Calculated properties

Within HISS, Ge_In near the a-HfO2/a-In2O3 interface (3.1 Å into the amorphous In2O3 from interface 1) (remark: one site in one model; a metastable level in HSE06; includes a wider rearrangement of the stack; the same calculation in HSE06 missed its lab check) is found to have a +2/+1 CTL referenced to the VBM of amorphous In2O3 of 1.19 eV.